r2SCAN+D3(BJ) run on barium hexafluorotitanate (BaTiF6) [No. 67] (remark: without LO-TO splitting) finished: maximum zone-center phonon frequency (no LO-TO splitting) = 585 cm^-1
MACE-MPA-0 (machine-learned potential) run on CaGa2Sb2O7 [No. 155] finished: bulk modulus K = 55 GPa